* OH-terminated amorphous SiO2 (4.1 OH nm⁻²), C atom (in C8H11O2Si; bonded to H and 2 C; one of 5 alike) of the adsorbed product of the step O-H* + SiPh(OMe)3 → O-SiPh(OMe)2* + MeOH, surface coverage 0.69 nm⁻²: HSE06 ΔSCF on r2SCAN+rVV10 geometries (remark: not checked against measurements; one small patch, and a learned potential made the glass; the surface is metastable, as it has a lower form; the product may have lower forms) core-level C 1s binding-energy shift (relative to C bonded to H and 2 C in gaseous SiPh(OMe)3, 1.39 and 1.40 Å from its heavy neighbours) -0.28 eV